{"compound": "ScSb₂Se₂S₂Br", "space_group": "C2/m", "method": "SevenNet-l3i5 (machine-learned potential)", "polycrystalline shear modulus in the Voigt-Reuss-Hill approximation [GPa]": 11.00, "polycrystalline Young's modulus (Hill) [GPa]": 28.30, "max. Γ phonon freq. (computed cell) [cm⁻¹]": 270.0, "mixing enthalpy with respect to C2/m ScSb₂S₄Br and C2/m ScSb₂Se₄Br [meV atom⁻¹]": -15.94, "Poisson's ratio (Hill)": 0.286, "isotropic aggregate VP [km s⁻¹]": 2.823}
{"compound": "Ca₄BaO₅", "space_group": "C2/m", "method": "rigid-ion Morse (force field)", "polycrystalline shear modulus in the Voigt-Reuss-Hill approximation [GPa]": 52.38, "polycrystalline Young's modulus (Hill) [GPa]": 133.1, "max. Γ phonon freq. (computed cell) [cm⁻¹]": 534.3, "Poisson's ratio (Hill)": 0.271, "isotropic aggregate VP [km s⁻¹]": 6.283, "transverse wave speed cT in a polycrystalline solid [km s⁻¹]": 3.524}
{"compound": "InPrSe₂", "space_group": "Amm2", "method": "PET-OMat-S (machine-learned potential)", "polycrystalline shear modulus in the Voigt-Reuss-Hill approximation [GPa]": 29.49, "polycrystalline Young's modulus (Hill) [GPa]": 75.12, "Poisson's ratio (Hill)": 0.273, "isotropic aggregate VP [km s⁻¹]": 3.812, "transverse wave speed cT in a polycrystalline solid [km s⁻¹]": 2.129, "ΘD (elastic) [K]": 237.0}
{"compound": "CaO₃", "space_group": "Aea2", "method": "SevenNet-0+D3(BJ) (machine-learned potential)", "polycrystalline shear modulus in the Voigt-Reuss-Hill approximation [GPa]": 25.90, "polycrystalline Young's modulus (Hill) [GPa]": 69.20, "Poisson's ratio (Hill)": 0.336, "isotropic aggregate VP [km s⁻¹]": 5.993, "transverse wave speed cT in a polycrystalline solid [km s⁻¹]": 2.981, "ΘD (elastic) [K]": 428.6}
{"compound": "InPt₂Zn", "space_group": "Pmm2", "method": "PET-OMat-S (machine-learned potential)", "polycrystalline shear modulus in the Voigt-Reuss-Hill approximation [GPa]": 31.25, "polycrystalline Young's modulus (Hill) [GPa]": 87.70, "Poisson's ratio (Hill)": 0.403, "isotropic aggregate VP [km s⁻¹]": 3.666, "transverse wave speed cT in a polycrystalline solid [km s⁻¹]": 1.477, "ΘD (elastic) [K]": 195.5}
{"compound": "Cu₄PdSb", "space_group": "F4̄3m", "method": "MACE-MPA-0 (machine-learned potential)", "polycrystalline shear modulus in the Voigt-Reuss-Hill approximation [GPa]": 32.35, "polycrystalline Young's modulus (Hill) [GPa]": 88.36, "stiffness matrix element C11 [GPa]": 146.7, "stiffness matrix element C12 [GPa]": 90.99, "stiffness matrix element C44 [GPa]": 35.75, "Poisson's ratio (Hill)": 0.366}
{"compound": "ScInS2", "space_group": "R3m", "method": "MACE-MPA-0 (machine-learned potential)", "polycrystalline shear modulus in the Voigt-Reuss-Hill approximation [GPa]": 21.41, "polycrystalline Young's modulus (Hill) [GPa]": 54.14, "stiffness matrix element C11 [GPa]": 73.56, "stiffness matrix element C12 [GPa]": 22.79, "stiffness matrix element C13 [GPa]": 19.71, "stiffness matrix element C33 [GPa]": 72.98}
{"compound": "YTeH", "space_group": "P6₃/mmc", "method": "PET-OMat-S (machine-learned potential)", "polycrystalline shear modulus in the Voigt-Reuss-Hill approximation [GPa]": 49.94, "polycrystalline Young's modulus (Hill) [GPa]": 114.3, "stiffness matrix element C11 [GPa]": 131.6, "stiffness matrix element C12 [GPa]": 31.96, "stiffness matrix element C13 [GPa]": 21.22, "stiffness matrix element C33 [GPa]": 84.54}
{"compound": "IrCa₂H₅", "space_group": "I4mm", "method": "PET-OMAD-S (machine-learned potential)", "polycrystalline shear modulus in the Voigt-Reuss-Hill approximation [GPa]": 40.61, "polycrystalline Young's modulus (Hill) [GPa]": 96.55, "stiffness matrix element C11 [GPa]": 102.6, "stiffness matrix element C12 [GPa]": 34.83, "stiffness matrix element C13 [GPa]": 18.62, "stiffness matrix element C33 [GPa]": 116.3}
{"compound": "SnMoScN", "space_group": "P3̄m1", "method": "PET-OMAD-S (machine-learned potential)", "polycrystalline shear modulus in the Voigt-Reuss-Hill approximation [GPa]": 60.49, "polycrystalline Young's modulus (Hill) [GPa]": 157.3, "stiffness matrix element C11 [GPa]": 196.4, "stiffness matrix element C12 [GPa]": 104.5, "stiffness matrix element C13 [GPa]": 90.08, "stiffness matrix element C33 [GPa]": 222.4}
{"compound": "Sc₄Sb₃As", "space_group": "Pm3̄m", "method": "DFT-LDA", "polycrystalline shear modulus in the Voigt-Reuss-Hill approximation [GPa]": 43.50, "polycrystalline Young's modulus (Hill) [GPa]": 110.7, "max. Γ phonon freq. (computed cell) [cm⁻¹]": 251.9, "mixing enthalpy with respect to Fm3̄m ScSb and Fm3̄m ScAs [meV atom⁻¹]": 44.65, "Poisson's ratio (Hill)": 0.273, "isotropic aggregate VP [km s⁻¹]": 4.940}
{"compound": "Ga₂Se₅", "space_group": "I4/m", "method": "SevenNet-0 (machine-learned potential)", "polycrystalline shear modulus in the Voigt-Reuss-Hill approximation [GPa]": 13.26, "polycrystalline Young's modulus (Hill) [GPa]": 32.30, "stiffness matrix element C11 [GPa]": 27.66, "stiffness matrix element C12 [GPa]": 6.13, "stiffness matrix element C13 [GPa]": 13.32, "stiffness matrix element C33 [GPa]": 72.13}